DFT results

rev-vdW-DF2 predicts that adsorbed CH3OH on Si-terminated CoSi2(111) has a shortest O–Si bond length between adsorbate and surface of 1.99 Å, a d(C–H) in the adsorbate of 1.10 Å, a d(C–O) in the adsorbate of 1.46 Å and a d(O–H) in the adsorbate of 0.98 Å.